{"compound": "a-SiO2 with an OH site density of 4.1 sites/nm²", "system": "reaction [C4H9O3P]H* + MoCl5 → [C4H9O3P]MoCl4* + HCl at a full inhibitor layer of butylphosphonic acid (bound by BuPO3H2 + OH* → PC4H10O3* + H2O; 3.4 per nm²), 1.45 nm² surface unit cell, gas-phase pressure of 10 Pa", "method": "transition-state theory on HSE06-D3(BJ)//r2SCAN+rVV10", "remark": "not checked against measurements; a chelated product may be lower; one patch of a glass that a learned potential made; the slab has a lower form; with estimated vibrations", "E_a,des of the gaseous product at 400 °C (Arrhenius) [eV]": 0.76, "log10 of the desorption rate constant of the gaseous product in s⁻¹ at 400 °C": 10.6}